r2SCAN+rVV10 gives CaCuF4 in I4/mcm a K0 of 92 GPa.

DFT (r2SCAN) predicts that rhombohedral Ca7Pb2Ge7F48 in R3, no. 146 has a K0 of 13 GPa.